First-principles data

Formula; System; Method; Remark; Shortest pseudocubic lattice parameter [Å]; Middle pseudocubic lattice parameter [Å]; Longest edge of the pseudocubic cell [Å]
non-polar orthorhombic (Pbcn) HfO2 with Al on 6.25% of the cation sites and compensating vacancies on 1.56% of the O sites, with the dopants filling adjacent cation planes in turn, normal to the polar phase's c axis; Hf30Al2O63 supercell, zero stress; r2SCAN+rVV10; not checked against measurements; 4.879; 5.178; 5.685
monoclinic P21/c ZrO2 with uncompensated V_O on 3.12% of the O sites; Zr32O62 supercell, zero stress; DFT-LDA; not checked against measurements; 5.080; 5.183; 5.226